DFT results

| crystal | symmetry | experiment | method | result |
|---|---|---|---|---|
| HfCo2Zn | P4/mmm | - | DFT (r2SCAN) | mean atomic volume 13.4 Å³/atom |
| RhS4SnZn | Imma | - | DFT (r2SCAN) | magnetic moment 0.00 μB per atom |
| Ba4O12V3Zr | C2 | - | r²SCAN+U | avg. Bader charge (Ba) 1.61 e; avg. Bader charge (Zr) 2.62 e; avg. Bader charge (V) 2.15 e; avg. Bader charge (O) -1.29 e |
| C7Re2Sc5 | Cmmm | - | DFT (r2SCAN) | average interband contribution to Im(ε) in the 800–2500 nm range 18 |
| Sr2PtP3 | Fmmm | - | DFT (r2SCAN) | P–P nearest-neighbor distance 2.19 Å; Pt–P nearest-neighbor distance 2.30 Å; Sr–P nearest-neighbor distance 2.99 Å |
| Ge3S4Sn | Pm | - | r²SCAN+rVV10 shifted to the HSE06 gap | long-wavelength refractive index 3.30; electronic dielectric constant 10.9; refractive index n (λ = 589 nm) 4.05; long-wavelength Δn 0.114; optical birefringence at 589 nm 0.229; direct absorption onset at α = 1 μm⁻¹ 2.01 eV |
| Ag3Br2Cl3 | Cm | - | r²SCAN with spin–orbit coupling | hole-band spin splitting 54 meV; SOC-induced conduction-band spin splitting 26 meV; spin-splitting parameter α of the conduction band 0.89 eV Å |
| LiInSnCl4 | P21/m | - | r²SCAN+rVV10 | Cl 3p electron count per atom (filled states) 5.5; DOS-weighted average of E − E_VBM over occupied Cl 3p states -2.71 eV |
| Ca2IrRh3Sn4 | P-4m2 | - | DFT (r2SCAN) | E_f -0.61 eV/atom |
| BaO5Zr2 | C2/m | - | DFT (r2SCAN) | hole effective mass along the b axis 3.0 m_0; hole mass parallel to the c-axis 3.6 m_0 |
| B3V | R-3m | - | DFT (r2SCAN) | N(E_F) 0.13 per eV per atom |
| KLaS4Si | P21/m | KLaS4Si (monoclinic): density = 3.127 g/cm³ (single crystal, from X-ray cell) | r²SCAN+rVV10 | G-modulus 12.2 GPa; modulus of elasticity 32.0 GPa; transverse contraction ratio 0.31; mass density 3.14 g/cc; hydrostatic bulk modulus 27.2 GPa; A^U 2.9 |